When the neutral Sc(Se) defect in ordered ScSe0.8S0.2 (I4/m) (30-atom cell, from the pure elements) is calculated with SCAN+rVV10 (remark: doubtful: it includes the strain energy of another functional's geometry), the formation energy is 6.25 eV.
When the neutral V(Ba) defect (14-fold site) in Ba3In5 (P63/mmc) (32-atom cell, Ba-rich) is calculated with GGA-PBEsol, the formation energy is 2.14 eV.
We ran EAM (force field) on CoAu5 (P4/mmm) (remark: without LO-TO splitting) and found that its highest zone-center phonon frequency is 202 cm-1.
We ran r²SCAN on the Pd2ZnIn2 (100) surface (P4/mbm) (10.3 Å film) and found that its density of states within about 0.2 eV of the Fermi level is 0.416 states/eV per atom.